Simulation summary

At the ωB97M-V//PBE0-D3(BJ) level, gaseous WOBr shows an energy of the broken-symmetry doublet relative to the quartet of 46.5 kJ/mol.
At the hybrid DFT (HSE06) level, the Ti interstitial (Ti(i)) in hexagonal molybdenum disilicide (with the pure elements as reservoirs) (remark: an unsure finite-size correction; a lower state may be missing; a hybrid suits this metal reservoir poorly; not checked against measurements) shows a formation energy with Fermi level in mid gap of 7.05 eV, a most stable charge with Fermi level in mid gap of 0.00 e, a formation energy with Fermi level at valence band top (charge +2) of 6.83 eV and a formation energy with Fermi level at valence band top (charge 0) of 7.05 eV.
At the optB88-vdW//rev-vdW-DF2 level, cyclo[C(CH2CH3)CH2CH2CH2CH2]* + * → cyclo[C(CH2CH3)CH2CH2CH2CH]* + H* on CoAl(110) (Al/Co-terminated) (remark: not checked against measurements) shows a reaction energy (each species adsorbed separately) of -0.82 eV.
At the DFT (r2SCAN) level, Nb at the Ga position (NbGa) in wurtzite gallium nitride (P6_3mc, hexagonal) (net spin 0 μB at charge +2 and 1 μB at charge +1) (remark: such energies were too low in their lab check) shows a vertical photoionization energy (electron release from charge +1) of 1.07 eV and a vertical emission energy if radiative (hole capture at charge +1) of 1.29 eV.
At the DD-PBE0 on HSE06 geometries level, C on O's site next to Mg on Si's site in α-quartz SiO2 (P3221) (charge 0, spin 1, about C1 symmetry, nucleus: Mg with 4 O at 1.84 to 2.21 Å, part of the defect, 2.84 Å from the atom with the most spin) (remark: the ground state is unsure; the isotropic part lacks core polarization) shows an isotropic ²⁵Mg hyperfine coupling a of -1.19 MHz and an axial ²⁵Mg hyperfine coupling b (A∥ = a + 2b) of -0.20 MHz.
According to rev-vdW-DF2, Ni(111) bearing an EtCp adlayer (1.32 nm² cell) (remark: not checked against measurements) has a mean formation energy per adsorbate (0.8 per nm², against CH4(g) and H2(g)) of 5.16 eV, a mean formation energy per adsorbate (1.5 per nm², against CH4(g) and H2(g)) of 5.24 eV, a mean formation energy per adsorbate (2.3 per nm², against CH4(g) and H2(g)) of 5.30 eV and a mean formation energy per adsorbate (3.0 per nm², against CH4(g) and H2(g)) of 5.52 eV.
According to r²SCAN+rVV10, the band of the Si-N stretch of NH2 bonded to Si (mixed with the motion of the slab's own bonds; one mode per cell) at the reacting site after the step NH3(g) → NH2* + H* (at the two atoms of one dimer (bare Si and bare Si)) on clean Si(001)-2×1 (2.4 nm² cell) (remark: the product may have lower forms) has a mean length of the stretching bonds of 1.719 Å and a Cartesian force constant between the bond's two atoms (along the bond) of 22.6 eV/Å².
At the DFT (r2SCAN) level, a Zn atom (bonded to 4 O; 2.76 Å from the defect) at an O vacancy holding two H (charge +2; as one H on metal and a hydroxyl; the missing O was bonded to 3 In and 1 Ga; nearest metals Ga at 1.8 Å, In at 2.3 Å, In at 2.5 Å, In at 2.5 Å and Ga at 3.6 Å) in amorphous In-Ga-Zn oxide (In:Ga:Zn = 2:1:2) (remark: such values missed their lab check; a learned potential made the glass) shows a quadrupole coupling C_Q of ⁶⁷Zn of 17.1 MHz and a field-gradient asymmetry η of 0.77.
According to CCSD(T)//ωB97X-D3(BJ), the gas-phase ion-pair formation e⁻ + Al(vinyl)Cl2 → Al(vinyl)Cl⁺ + Cl⁻ + e⁻ (remark: not checked against measurements) has a thermochemical threshold energy at 0 K of 8.60 eV.
According to r²SCAN ΔSCF, an Al atom (bonded to 3 O at 1.87 to 1.97 Å and 3 W at 2.62 to 3.05 Å; 2.2 Å into the amorphous Al2O3 from the electrode's outer plane) in a stack of amorphous Al2O3 between W(110) electrodes (remark: atoms' shifts narrowly missed their lab check; one small model of the interface; the stack has a lower, rebuilt form; the oxide's binding energies are probably too high) has a core-level Al 2p binding energy (from the Fermi level, calibrated to one measured line) of 74.15 eV.
At the harmonic transition-state theory on optB88-vdW//rev-vdW-DF2 level, the reaction Ta(cyclo[CCHCHCHCH])* → Ta* + cyclo[CCHCHCHCH]* on N-terminated ε-TaN(10-11) (remark: the same calculation in rev-vdW-DF2 missed its lab check on barriers; a much lower path may exist) shows a log10 of the forward rate constant in s⁻¹ (200 °C) of -11.6, a log10 of the forward rate constant in s⁻¹ (300 °C) of -7.2, a log10 of the forward rate constant in s⁻¹ (400 °C) of -4.1 and a log10 of the backward rate constant in s⁻¹ (300 °C, per site at unit coverages) of 1.2.
At the DFT (r2SCAN) level, an O atom (bonded to 1 In and 2 Ga; 3.01 Å from the defect) at an O vacancy (charge 0; the missing O was bonded to 3 In and 1 Ga; nearest metals In at 1.5 Å, In at 2.1 Å, Ga at 2.5 Å, In at 2.8 Å and Ga at 3.5 Å) in non-crystalline InGaZnO4 (remark: not checked against measurements; a learned potential made the glass; with the core hole its sign may differ) shows an initial-state O 1s binding-energy shift (relative to its element's mean in the defect-free film) of -0.17 eV and an initial-state O 1s binding-energy shift (relative to the same atom without the defect) of -0.20 eV.
At the r²SCAN+rVV10 level, initially adsorbate-free monoclinic HfO2(-111) after uptake of 5.3 HCl per nm² (1.31 nm² cell) (remark: a rebuilt layer, which a real surface needn't reach; from a provisional projection) shows a mean H-O ICOHP (added H bonded to 1 O) of -8.87 eV and a mean H-O bond order ICOBI (added H bonded to 1 O) of 0.73.
According to PBEsol on r²SCAN geometries, substitutional Mg on the W site in amorphous W2N (mean over sites) (remark: not checked against measurements; a learned potential made the glass; only 2 sites gave a value; sites were chosen for an easy hop of the host's atom) has a binding energy to a neighbouring W vacancy (positive if they attract) of 0.08 eV, a barrier to hop into a neighbouring W vacancy of 0.64 eV and an activation energy of the vacancy hop relative to W's own (barrier difference less binding) of -1.65 eV.
According to RPBE at r²SCAN's lattice, Al on Si's site next to interstitial C in 4H-SiC (P63mc) (4H polytype, charge -1, Cs symmetry, local vibrational mode: the highest of 2, mainly a stretch of C-C) has a harmonic wavenumber of 1527 cm-1.
At the LAK on r²SCAN geometries level, Ge (Fd-3m) with Sn on 1.85% of the Ge sites (8.1×10²⁰ cm⁻³) (periodic array of neutral dopants, at the undoped r2SCAN lattice, no spin-orbit coupling, conduction band edge taken at L) (remark: not checked against measurements) shows a number of free carriers per dopant in the host's bands of 0.00.